Zr2Ir3Ni3 [Pmmm] was studied in DFT-PBEsol, where its mean density of states in a window of roughly ±0.4 eV centred on EF equals 0.790 states/eV per atom.